{"formula": "Au3 Na1 Te4 Zr1", "sg": "P-43m, No. 215", "case": "neutral Na vacancy (V_Na), relative to the pure elements, supercell of 36 atoms", "xc": "r²SCAN", "remark": "doubtful", "formation energy E_f [eV]": 1.58}
{"formula": "Ir3 O8 Ru1", "sg": "Immm, No. 71", "case": "neutral O vacancy (V_O) (site 1 of 3), relative to the pure elements, supercell of 24 atoms", "xc": "PBEsol", "formation energy E_f [eV]": 3.69}
{"formula": "Br1 Cl2 Rb1", "sg": "R-3m, No. 166", "case": "neutral Br on the Cl site (Br_Cl), relative to the pure elements, supercell of 48 atoms", "xc": "HSE06", "remark": "doubtful: it includes the strain energy of another functional's geometry", "formation energy E_f [eV]": 0.21}
{"formula": "ordered Sn1.5GeSi0.5N4", "sg": "R3m, No. 160", "case": "neutral N vacancy (V_N) (site 3 of 4), relative to the pure elements, supercell of 56 atoms", "xc": "r²SCAN", "formation energy E_f [eV]": 2.32}
{"formula": "ordered Ga0.25Al0.75As0.25Sb0.75", "sg": "P3m1, No. 156", "case": "neutral Sb vacancy (V_Sb) (site 3 of 3), relative to the pure elements, supercell of 32 atoms", "xc": "r2SCAN+D3(BJ)-ATM", "formation energy E_f [eV]": 3.60}
{"formula": "Fe4 In1 Ta1", "sg": "F-43m, No. 216", "case": "neutral Ta on the Fe site (Ta_Fe), relative to the pure elements, supercell of 24 atoms", "xc": "r²SCAN", "remark": "doubtful", "formation energy E_f [eV]": 0.81}
{"formula": "MnN4H8Cl2 (bis(hydrazine)manganese(II) chloride)", "sg": "C2/m, No. 12", "case": "neutral Mn on the Cl site (Mn_Cl), relative to the pure elements, supercell of 30 atoms", "xc": "SCAN+rVV10", "remark": "doubtful: it includes the strain energy of another functional's geometry", "formation energy E_f [eV]": 6.81}
{"formula": "ordered TiMoS2.5Se1.5", "sg": "P3m1, No. 156", "case": "neutral S vacancy (V_S) (site 4 of 5), relative to the pure elements, supercell of 36 atoms", "xc": "rev-vdW-DF2", "formation energy E_f [eV]": 3.49}